formula; symmetry; system; measured; method; result
Ga2Al5P4Sb3; R3m; -; -; HISS; computed minimum direct energy gap 0.805 eV
BaSr3Hf4O12; #123; -; -; HSE06; computed minimum direct energy gap 5.557 eV
wurtzite zinc oxide; #186; (10-10) biaxial strain, ε = +0.8%; unstrained ZnO (wurtzite, P63mc): band gap 3.2 eV; HSE06; computed minimum direct energy gap 2.294 eV
HfPb2GeO8; #47; -; -; CAM-B3LYP; computed minimum direct energy gap 4.434 eV
IrGaS; #31; -; -; HSE06; "computed minimum direct energy gap 1.598 eV; hole conductivity effective mass (directional harmonic mean) 0.342 m_e; G_H 93.40 GPa; E_VRH 231.1 GPa; Voigt-Reuss-Hill Poisson ratio ν_VRH 0.237; isotropic aggregate V_P 5.185 km s⁻¹"
LaAuSe2; #58; (010) biaxial strain, ε = -3%; -; optB88-vdW; computed minimum direct energy gap 1.494 eV
MgCd3O4; #47; -; -; HSE06; computed minimum direct energy gap 1.434 eV
Ti2Pt2GeSi; #160; -; -; PBE0; computed minimum direct energy gap 2.724 eV
LiYPdSi; #216; -; -; LDA; computed minimum direct energy gap 1.115 eV
KInO2; #160; constrained to the KScO2 lattice; -; mBJ; computed minimum direct energy gap 4.592 eV
chalcopyrite CuBSe2; -; -; -; CAM-B3LYP; computed minimum direct energy gap 5.308 eV
CsSrAlI6; #149; -; -; HSE06; computed minimum direct energy gap 3.417 eV